LDA run on SnAu2Sb (No. 6) finished: electronic DOS in a window of about ±0.2 eV centered on the Fermi energy = 0.423 states/eV per atom, mean Fermi velocity ⟨v_F⟩ = 10.44 10⁵ m/s
PET-OMat-S (machine-learned potential) run on AlB4N5 (No. 44) finished: VRH shear modulus G = 255.0 GPa, VRH-averaged elastic modulus E = 600.1 GPa, Poisson's ratio from the Hill-averaged bulk and shear moduli = 0.176, Vickers hardness H_V from an empirical formula = 38.51 GPa, longitudinal acoustic velocity (polycrystalline average) = 13.76 km/s, transverse elastic wave velocity in the polycrystal = 8.623 km/s
LDA run on GeSi2 (No. 119) finished: mean atomic volume = 20.3 Å³ per atom
r2SCAN run on YZrIr2Al (No. 119), +1.2% strain applied along the [001] axis finished: mean lateral strain ε_lat = -0.483 %
WC run on Cs2RbInI4 (P2/m) finished: theoretical E_gap = 2.88 eV
rev-vdW-DF2 run on B2 VRu (Pm-3m), +1.5% biaxial strain in the (110) plane finished: electronic DOS in a window of about ±0.2 eV centered on the Fermi energy = 1.744 states/eV per atom, mean Fermi velocity ⟨v_F⟩ = 2.846 10⁵ m/s, strain energy = 6.878 meV/atom, mean biaxial stress (tension positive) = 5.353 GPa
MS0 run on SrNi2Si2 (No. 139), -1.2% (001) biaxial strain finished: electronic DOS in a window of about ±0.2 eV centered on the Fermi energy = 0.559 states/eV per atom, strain energy = 2.329 meV/atom, mean biaxial stress (tension positive) = -1.972 GPa
r2SCAN run on In3AlP3As (No. 8), at the lattice parameters of In3AlP3Sb finished: ⟨d_NN⟩ = 2.524 angstrom, avg. NN distance at the As site (4 neighbors) = 2.642 angstrom
PBEsol run on ZrPdSn (No. 186) finished: longitudinal acoustic velocity (polycrystalline average) = 4.777 km/s, transverse elastic wave velocity in the polycrystal = 2.572 km/s, Debye characteristic temperature from elastic data = 316.8 K
PBEsol run on BaZnSi (No. 187) finished: Debye characteristic temperature from elastic data = 287.1 K
LDA run on Co3PtSi8 (No. 221) finished: heat of formation = -0.58 eV per atom
r2SCAN run on Sr3Al2O6 (I4/mmm), +1.6% biaxial strain in the (001) plane finished: unit-cell parameter a = 3.811 angstrom, c-axis length = 20.05 angstrom, mass density = 4.708 g/cc, ⟨d_NN⟩ = 2.043 angstrom, shortest center-to-vertex distance in the O coordination polyhedron = 1.787 angstrom, longest O–neighbour distance in the first coordination sphere = 1.940 angstrom